Within PBEsol on rescaled r²SCAN geometries, a freestanding (110) thin film (t = 3.11 nm) of Al2Cu (No. 140) (29-atomic-layer slab with two Al-terminated surfaces, each cleaved 1.35 Å above the underlying Al layer, top side carrying an ordered N adlayer of 4.9 × 10¹⁴ atoms/cm²) (remark: not checked against measurements) is found to have an energy of adsorption per nitrogen atom from 1/2 N2, negative when bound, neglecting zero-point vibrations of -0.87 eV. Zn2SnO4 (P4122) with 25% Ce substitution for Sn (3.1×10²¹ cm⁻³) (without spin-orbit coupling, periodic arrangement of neutral dopant atoms, undoped bulk r2SCAN cell dimensions) was studied in TASK on r²SCAN geometries (remark: the same calculation in HSE06 missed its lab check; other states lie between the host-like edges), where its computed E_g(doped) − E_g(undoped), taken between host-like band edges equals 0.304 eV. Pt solute atom at the [0001]-tilt Σ7 (21-30) symmetric GB in hexagonal close-packed Ru (most stable site, solute coverage of 1 atom per 0.61 nm²) was studied in r²SCAN, where its closest Pt-Ru separation at the solute atom equals 2.66 angstrom, its net Bader charge of the Pt solute equals -0.52 e and its volume of the Voronoi polyhedron around the Pt solute equals 17.0 Å3. Within r²SCAN, a Zn atom (bonded to 5 O; 3.87 Å from the defect) at two interstitial H from a split H2 (charge 0; as one H on metal and a hydroxyl; the metals nearest to either H are Zn at 1.6 Å, Zn at 2.4 Å, In at 2.5 Å, Zn at 2.6 Å and In at 2.7 Å) in amorphous ternary oxide containing indium and zinc in a mole ratio of 2 to 1 (remark: not checked against measurements; a learned potential made the glass; with the core hole its sign may differ) is found to have a Zn 1s binding energy shift without final-state effects, relative to the Zn average in the defect-free film of 0.10 eV and a change in the atom's initial-state Zn 1s binding energy on introducing the defect of 0.01 eV. La on B's site next to a vacancy of B in cubic BAs (F-43m) (in the lowest form on its migration path) was studied in r²SCAN (remark: not checked against measurements), where its lowest eigenvalue of the elastic dipole tensor in charge state -3, with the Fermi level at the VBM (positive for lattice expansion) equals 9.3 eV, its intermediate principal double-force moment of the defect (elastic dipole, positive = expansive), charge -3, Fermi level at the top of the valence band equals 33.7 eV and its largest elastic dipole eigenvalue at charge -3, Fermi energy at the valence-band maximum (positive if the lattice expands) equals 34.3 eV. The point defect C_O in monoclinic Ga2O3 (Wyckoff position 4i, 3-fold coordinated by Ga, average bond length 1.87 Å) was studied in DD-RSH-CAM, where its nearest-neighbour distance d_NN of C (neighbour: O), charge +6 equals 1.24 angstrom and its off-centre displacement of the C atom at charge +6 equals 1.56 angstrom. Within binary-encounter-Bethe (BEB) theory on G0W0 levels//ωB97X-D3(BJ), gaseous ICl2 (name: iodine dichloride) (remark: not checked against measurements) is found to have a total electron-impact ionization cross section at 100 eV of 11.5 Å², a total electron-impact ionization cross section at 200 eV of 8.62 Å², a total electron-impact ionization cross section at 500 eV of 4.82 Å² and a total electron-impact ionization cross section at 1000 eV of 2.86 Å². The point defect Mn_Li in LiNbO3-type TaLiO3 was studied in DD-RSH-CAM (remark: this charge state isn't settled), where its nearest-neighbour distance d_NN of Mn (neighbour: O), charge +3 equals 1.89 angstrom, its off-centre displacement of the Mn atom at charge +3 equals 0.31 angstrom, its nearest-neighbour distance d_NN of Mn (neighbour: O), charge +2 equals 1.94 angstrom, its off-centre displacement of the Mn atom at charge +2 equals 0.20 angstrom, its nearest-neighbour distance d_NN of Mn (neighbour: O), charge +1 equals 2.08 angstrom and its off-centre displacement of the Mn atom at charge +1 equals 0.05 angstrom.